Calculated properties

## K2AgSnCl8 (space group P-1)
r²SCAN+rVV10 results
average Bader charge of K: 0.87 e
average Bader charge of Ag: 0.86 e
average Bader charge of Sn: 2.13 e
average Bader charge of Cl: -0.59 e

## Zr5Al (space group P4/mmm)
r²SCAN results
average Bader charge of Zr: 0.21 e
average Bader charge of Al: -0.97 e

## CuGaMo2O8 (space group C2/c)
r²SCAN results
average Bader charge of Cu: 1.09 e
average Bader charge of Ga: 2.06 e
average Bader charge of Mo: 2.79 e
average Bader charge of O: -1.09 e

## LiInSnF6 (space group P-31c)
r²SCAN results
average Bader charge of Li: 0.92 e
average Bader charge of In: 2.18 e
average Bader charge of Sn: 1.72 e
average Bader charge of F: -0.80 e

## YMg4Ir (space group Pmma)
r²SCAN results
average Bader charge of Y: 1.36 e
average Bader charge of Mg: 0.88 e
average Bader charge of Ir: -4.87 e

## BaYSe2 (space group R-3m)
r²SCAN+rVV10 results
average Bader charge of Ba: 1.24 e
average Bader charge of Y: 1.82 e
average Bader charge of Se: -1.53 e

## Rb3MnH6 (space group Fm-3m)
r²SCAN results
average Bader charge of Rb: 0.79 e
average Bader charge of Mn: 1.02 e
average Bader charge of H: -0.56 e

## Ni7PdSi8 (space group P-1)
r²SCAN results
average Bader charge of Ni: -0.47 e
average Bader charge of Pd: -0.88 e
average Bader charge of Si: 0.52 e

## Rb6Pd3Br4Cl8 (space group Amm2)
r²SCAN+rVV10 results
average Bader charge of Rb: 0.86 e
average Bader charge of Pd: 0.57 e
average Bader charge of Br: -0.51 e
average Bader charge of Cl: -0.60 e

## UHSe2 (space group R3m)
r²SCAN+rVV10 results
average Bader charge of U: 1.96 e
average Bader charge of H: -0.49 e
average Bader charge of Se: -0.74 e

## C2HN3PbS (space group Pbca)
r²SCAN+rVV10 results
average Bader charge of Pb: 1.27 e
average Bader charge of C: 0.96 e
average Bader charge of N: -0.99 e
average Bader charge of H: 0.12 e
average Bader charge of S: -0.36 e

## C9H5N2NiS2 (space group C2/c)
r²SCAN+rVV10 results
average Bader charge of Ni: 0.69 e
average Bader charge of C: 0.13 e
average Bader charge of N: -1.25 e
average Bader charge of H: 0.14 e
average Bader charge of S: -0.02 e

## CaGa3CmO7 (space group P2_1)
r²SCAN results
average Bader charge of Ca: 1.65 e
average Bader charge of Ga: 1.89 e
average QTAIM charge on Cm: 2.20 e
average Bader charge of O: -1.36 e

## Zr2Ta3Ge4 (space group P21/c)
r²SCAN results
average Bader charge of Zr: 1.42 e
average Bader charge of Ta: 0.80 e
average Bader charge of Ge: -1.31 e

## La8Zn2Ga (space group C2/m)
r²SCAN results
average Bader charge of La: 0.54 e
average Bader charge of Zn: -1.31 e
average Bader charge of Ga: -1.73 e

## BaRuGe (space group P4/nmm)
r²SCAN+rVV10 results
average Bader charge of Ba: 1.09 e
average Bader charge of Ru: -0.57 e
average Bader charge of Ge: -0.51 e